formula  theory  remark  electron barrier [eV]  hole barrier [eV]
Ru(11-20)/PtSe2 monolayer junction  r²SCAN+rVV10 with HSE06 band edges  the sheet didn't stay whole; this method failed a lab check: a barrier's change between two contacts, against spectra  1.67  0.0681
Pt(111) [Fm-3m]/Cs2O(0001) [R-3m] contact  r²SCAN+rVV10 with HSE06 band edges  this method failed a lab check: a barrier's change between two metals on one substrate  1.70  0.567
film of Sb on AlGaAs2(110)  r²SCAN with HSE06 band edges  this method failed a lab check: a barrier's change between two contacts on one III–V crystal; this method failed a lab check: a barrier's change between two nitrides or other such compounds on Si or Ge  0.792  0.947
Ir(111) [Fm-3m]/AlAs(111)A [F-43m] contact  r²SCAN+rVV10 with HSE06 band edges  this method failed a lab check: a barrier's change between two metals on one substrate  1.32  0.662
Im-3m Nb(110) on P2/c ScTaO4(010)  r²SCAN+rVV10 with HSE06 band edges  this method failed a lab check: a barrier's change between two metals on one substrate  1.29  4.51
C(0001) [P63/mmc]/Rb2PbCl6(111) [Fm-3m] contact  r²SCAN+rVV10 with HSE06 band edges  this method failed a lab check: a barrier's change between two metals on one substrate  0.121  2.16
Fm-3m ErSb(100) on Pm-3m RbHgF3(100), fit 4  r²SCAN+rVV10 with HSE06 band edges  this method failed a lab check: a barrier's change between two metals on one substrate; 4f levels left out  -0.0779  2.30
Ag(111) [Fm-3m]/Ge2Sb2Te5(0001) [P-3m1] contact  r²SCAN+rVV10 with HSE06 band edges  this method failed a lab check: a barrier's change between two metals on one substrate  -0.133  0.466
Nb3Te(110) [Pm-3n]/InAs(110) [F-43m] contact  r²SCAN+rVV10 with HSE06 band edges  this method failed a lab check: a barrier's change between two metals on one substrate  -0.119  0.409
Co2AlSi2(11-20) [P-3m1]/InGaO3(10-12) [P63/mmc] contact, lattice match 3  r²SCAN+rVV10 with HSE06 band edges  this method failed a lab check: a barrier's change between two metals on one substrate  -0.229  3.53
Im-3m Cr(110) on P-4m2 AlInAs2(100) [zincblende (110)]  r²SCAN+rVV10 with HSE06 band edges  this method failed a lab check: a barrier's change between two metals on one substrate  0.173  1.23
Pm-3m SrTl(111) on P-3m1 Ge2As2Te5(0001)  r²SCAN+rVV10 with HSE06 band edges  this method failed a lab check: a barrier's change between two metals on one substrate  0.0882  0.363
TiSe2/GeSe monolayer junction  r²SCAN+rVV10 with HSE06 band edges  this method failed a lab check: a barrier's change between two contacts, against spectra  1.76  0.112
ZrAl3(001) [I4/mmm]/InN(10-10) [P63mc] contact  r²SCAN+rVV10 with HSE06 band edges  this method failed a lab check: a barrier's change between two metals on one substrate  -0.711  1.40
YZn(110) [Pm-3m]/BaO(100) [Fm-3m] contact, lattice match 2  r²SCAN+rVV10 with HSE06 band edges  this method failed a lab check: a barrier's change between two metals on one substrate  0.00292  3.22
Hf(0001) [P63/mmc]/La2O2S(0001) [P-3m1] contact, lattice match 2  r²SCAN+rVV10 with HSE06 band edges  this method failed a lab check: a barrier's change between two metals on one substrate  0.687  3.40